Simulation summary

HSE06 on r2SCAN geometries predicts that 1.85 at.% In-substituted Ge (Fd-3m, impurity density 8.1×10²⁰ cm⁻³) (periodic arrangement of neutral dopant atoms, undoped bulk r2SCAN cell dimensions, without spin-orbit coupling, E_CBM evaluated at L) (remark: this method missed its lab check; the band edge that is followed isn't the host's outermost in this method) has a theoretical ΔE_g on doping (host-like band edges) of -0.137 eV.
HSE06 on r2SCAN geometries gives Sn-doped 4H-SiC (P6₃mc, 3.0×10²¹ cm⁻³, 6.25% of Si sites substituted) (neutral impurity under periodic boundary conditions, hexagonal-layer site surrounded by 4 C, site-symmetry group 3m, cell held at the undoped r2SCAN lattice, without spin-orbit coupling) (remark: this method missed its lab check; another form is close in energy, and other methods may prefer it; other states lie between the host-like edges) a theoretical ΔE_g on doping (host-like band edges) of -0.064 eV.
TASK on r2SCAN geometries gives Ge (Fd-3m) with Sn on 1.85% of the Ge sites (8.1×10²⁰ cm⁻³) (periodic array of neutral dopants, at the undoped r2SCAN lattice, no spin-orbit coupling, conduction band edge taken at L) (remark: the same calculation in HSE06 missed its lab check; other states lie between the host-like edges; the band edge that is followed isn't the host's outermost in this method) a theoretical ΔE_g on doping (host-like band edges) of -0.012 eV.
LAK on r2SCAN geometries predicts that InGaZnO4 (space group R3m) doped with 3.1×10²¹ cm⁻³ Sr on 25% of the Zn sites (crystalline, Ga and Zn in distinct layers, ordered neutral dopants, lattice constants fixed at pristine r2SCAN values, SOC neglected) (remark: the same calculation in HSE06 missed its lab check) has a theoretical ΔE_g on doping (host-like band edges) of 0.441 eV.
TASK on r2SCAN geometries gives F-43m InP containing 7.3×10²⁰ cm⁻³ of S_P defects (3.7% of P sites) (periodic impurity array (q = 0), undoped r2SCAN+rVV10 latt. params., w/o SOC) (remark: the same calculation in HSE06 missed its lab check) a theoretical ΔE_g on doping (host-like band edges) of -0.113 eV.
LAK on r2SCAN geometries predicts that ZnO:Ca (P63mc, [Ca] = 1.2×10²¹ cm⁻³, 2.78% of Zn sites) (neutral dopants on a regular lattice, r2SCAN cell of the dopant-free crystal, SOC off) (remark: the same calculation in HSE06 missed its lab check) has a theoretical ΔE_g on doping (host-like band edges) of 0.085 eV.
TASK on r2SCAN geometries gives Ta-doped β-Ga2O3 (C2/m, 2.5% of Ga sites substituted, 9.5×10²⁰ cm⁻³) (uncharged dopants in a regular array, each next to 6 oxygen atoms, r2SCAN lattice as before doping, SOC ignored) (remark: the same calculation in HSE06 missed its lab check) a theoretical ΔE_g on doping (host-like band edges) of 0.054 eV.
r²SCAN gives Sn-doped Si3Ge (P-4m2, 1.5×10²¹ cm⁻³, 12.5% of Ge sites substituted) (non-SOC calculation, ordered alloy host at its undoped r2SCAN lattice constants, periodic neutral impurity array) (remark: the same calculation in HSE06 missed its lab check) a theoretical ΔE_g on doping (host-like band edges) of -0.071 eV.
HSE06 on r2SCAN+rVV10 geometries gives 2H-WS2:As (P63/mmc, [As] = 5.7×10²⁰ cm⁻³, 1.56% of S sites) (bulk layered structure, periodically repeated neutral impurities, r2SCAN+rVV10 lattice of the pure host, spin-orbit coupling not included) (remark: this method missed its lab check) a theoretical ΔE_g on doping (host-like band edges) of -0.098 eV.
HSE06 on r2SCAN geometries predicts that Si3Ge (P-4m2) with P on 6.25% of the Ge sites (7.5×10²⁰ cm⁻³) (ordered alloy, periodic array of neutral dopants, at the undoped r2SCAN lattice, no spin-orbit coupling) (remark: this method missed its lab check) has a theoretical ΔE_g on doping (host-like band edges) of -0.043 eV.
TASK on r2SCAN geometries predicts that GaN:Zn (P63mc, [Zn] = 2.7×10²¹ cm⁻³, 6.25% of Ga sites) (neutral dopants on a regular lattice, r2SCAN cell of the dopant-free crystal, SOC off) (remark: the same calculation in HSE06 missed its lab check) has a theoretical ΔE_g on doping (host-like band edges) of -0.156 eV.
HSE06 on r2SCAN geometries predicts that Ta-doped β-Ga2O3 (C2/m, 8.33% of Ga sites substituted, 3.2×10²¹ cm⁻³) (uncharged dopants in a regular array, each next to 6 oxygen atoms, r2SCAN lattice as before doping, SOC ignored) (remark: this method missed its lab check; dopant states pin the Fermi level, so the carrier count is an estimate) has a theoretical ΔE_g on doping (host-like band edges) of 0.129 eV.
r²SCAN gives sulfur-doped P6₃mc GaN with 1.39% substitution on the nitrogen sublattice (6.1×10²⁰ dopant atoms/cm³) (neutral dopants on a regular lattice, r2SCAN cell of the dopant-free crystal, SOC off) (remark: the same calculation in HSE06 missed its lab check) a theoretical ΔE_g on doping (host-like band edges) of 0.014 eV.
r²SCAN predicts that germanium-doped P6₃mc GaN with 2.08% substitution on the gallium sublattice (9.2×10²⁰ dopant atoms/cm³) (neutral dopants on a regular lattice, r2SCAN cell of the dopant-free crystal, SOC off) (remark: the same calculation in HSE06 missed its lab check) has a theoretical ΔE_g on doping (host-like band edges) of -0.045 eV.
r²SCAN predicts that Ga-doped 4H-SiC (P6₃mc, 0.781% of Si sites substituted, 3.8×10²⁰ cm⁻³) (neutral impurity under periodic boundary conditions, hexagonal-layer site surrounded by 4 C, site-symmetry group 3m, cell held at the undoped r2SCAN lattice, without spin-orbit coupling) (remark: the same calculation in HSE06 missed its lab check; another form is close in energy, and other methods may prefer it) has a theoretical ΔE_g on doping (host-like band edges) of -0.060 eV.
HSE06 on r2SCAN geometries predicts that GaAs (F-43m) with Sn on 6.25% of the Ga sites (1.4×10²¹ cm⁻³) (periodic array of neutral dopants, at the undoped r2SCAN lattice, no spin-orbit coupling) (remark: this method missed its lab check) has a theoretical ΔE_g on doping (host-like band edges) of -0.077 eV.
TASK on r2SCAN geometries predicts that Tl-doped β-Ga2O3 (C2/m, 8.33% of Ga sites substituted, 3.2×10²¹ cm⁻³) (r2SCAN cell dimensions of the dopant-free crystal, periodic neutral dopants on 6-coordinate sites with O ligands, local point group m, spin-orbit effects excluded) (remark: the same calculation in HSE06 missed its lab check) has a theoretical ΔE_g on doping (host-like band edges) of -0.494 eV.
r²SCAN gives B-doped 4H-SiC (P6₃mc, 1.0×10²¹ cm⁻³, 2.08% of Si sites substituted) (neutral impurity under periodic boundary conditions, hexagonal-layer site surrounded by 4 C, site-symmetry group 3m, cell held at the undoped r2SCAN lattice, without spin-orbit coupling) (remark: the same calculation in HSE06 missed its lab check; another form is close in energy, and other methods may prefer it) a theoretical ΔE_g on doping (host-like band edges) of -0.026 eV.
TASK on r2SCAN geometries gives indium-doped P6₃mc ZnO with 1.39% substitution on the zinc sublattice (5.9×10²⁰ dopant atoms/cm³) (neutral dopants on a regular lattice, r2SCAN cell of the dopant-free crystal, SOC off) (remark: the same calculation in HSE06 missed its lab check) a theoretical ΔE_g on doping (host-like band edges) of -0.103 eV.
r²SCAN predicts that F-43m SiGe containing 2.2×10²⁰ cm⁻³ of N_Si defects (0.926% of Si sites) (non-SOC calculation, ordered alloy host at its undoped r2SCAN lattice constants, periodic neutral impurity array) (remark: not checked against measurements) has a theoretical ΔE_g on doping (host-like band edges) of 0.034 eV.
HSE06 on r2SCAN geometries gives InGaZnO4 (space group R3m) doped with 1.4×10²¹ cm⁻³ Al on 11.1% of the Zn sites (crystalline, Ga and Zn in distinct layers, ordered neutral dopants, lattice constants fixed at pristine r2SCAN values, SOC neglected) (remark: this method missed its lab check) a theoretical ΔE_g on doping (host-like band edges) of -0.055 eV.
LAK on r2SCAN geometries gives Cl-doped β-Ga2O3 (C2/m, 1.67% of O sites substituted, 9.5×10²⁰ cm⁻³) (periodic array of neutral dopants, site beside 3 Ga (1 of them tetrahedral), at the undoped r2SCAN lattice, no spin-orbit coupling) (remark: the same calculation in HSE06 missed its lab check) a theoretical ΔE_g on doping (host-like band edges) of 0.012 eV.
TASK on r2SCAN geometries predicts that Zr-doped β-Ga2O3 (C2/m, 1.67% of Ga sites substituted, 6.3×10²⁰ cm⁻³) (uncharged dopants in a regular array, each next to 6 oxygen atoms, r2SCAN lattice as before doping, SOC ignored) (remark: the same calculation in HSE06 missed its lab check) has a theoretical ΔE_g on doping (host-like band edges) of 0.036 eV.
r²SCAN predicts that Si (Fd-3m) substitutionally doped with 1.5×10²¹ cm⁻³ Pb (3.12 at.%) (neutral dopants on a regular lattice, r2SCAN cell of the dopant-free crystal, SOC off) (remark: the same calculation in HSE06 missed its lab check; other states lie between the host-like edges) has a theoretical ΔE_g on doping (host-like band edges) of -0.121 eV.